{"compound": "Ca₃Ge₄Ir₂", "space_group": "C2/m, No. 12", "system": "(010) facet, 8.6 Å thick film", "method": "r²SCAN+SOC", "N(E) within ~0.2 eV of EF [states/eV per atom]": 0.385}
{"compound": "CoNi₂Si₆", "space_group": "C2/m, No. 12", "method": "PBEsol", "remark": "doubtful: it relaxed to a cell whose proportions differ from the given one's by over 8%", "N(E) within ~0.2 eV of EF [states/eV per atom]": 0.163}
{"compound": "IrRh3", "space_group": "I4/mmm", "system": "(100) surface, 9.5 Å film", "method": "MS-B86bl", "remark": "doubtful", "N(E) within ~0.2 eV of EF [states/eV per atom]": 1.298}
{"compound": "Bi₂SbTe", "space_group": "R3̄m, No. 166", "system": "(112̄0) facet, 13.8 Å thick film", "method": "MGGAC", "remark": "doubtful", "N(E) within ~0.2 eV of EF [states/eV per atom]": 0.287}
{"compound": "CoF₆Rh", "space_group": "R3̄, No. 148", "system": "(112̄0) facet, 12.4 Å thick film", "method": "PBEsol", "N(E) within ~0.2 eV of EF [states/eV per atom]": 0.607, "spin polarisation in the vicinity of the Fermi level [%]": -92.32, "highest spin magnetic moment among all atomic sites [μ_B]": 2.805}
{"compound": "NiCuAl4", "space_group": "P-3m1", "system": "(10-10) surface, 7.3 Å film", "method": "PBEsol", "N(E) within ~0.2 eV of EF [states/eV per atom]": 0.428}
{"compound": "Ba₂Cd", "space_group": "I4/mmm, No. 139", "system": "(110) facet, 8.9 Å thick film", "method": "r²SCAN+SOC", "N(E) within ~0.2 eV of EF [states/eV per atom]": 1.095}
{"compound": "AgF₅K", "space_group": "C2/m, No. 12", "system": "(100) facet, 4.2 Å thick film", "method": "mBEEF", "N(E) within ~0.2 eV of EF [states/eV per atom]": 0.070}
{"compound": "CaCuO₂", "space_group": "Cmmm, No. 65", "system": "(110) facet, 18.9 Å thick film", "method": "r²SCAN+D3(BJ)-ATM", "N(E) within ~0.2 eV of EF [states/eV per atom]": 0.422}
{"compound": "V5Se2S2", "space_group": "C2/m", "method": "HSE06", "N(E) within ~0.2 eV of EF [states/eV per atom]": 0.428}
{"compound": "Pt3Sn", "space_group": "P63/mmc", "system": "(10-10) surface, 9.8 Å film", "method": "HSE06", "N(E) within ~0.2 eV of EF [states/eV per atom]": 0.456}
{"compound": "Sc4Ru3Fe", "space_group": "I4/mmm", "system": "(100) surface, 4.5 Å film", "method": "r2SCAN", "remark": "doubtful", "N(E) within ~0.2 eV of EF [states/eV per atom]": 0.727, "spin polarisation in the vicinity of the Fermi level [%]": -27.01}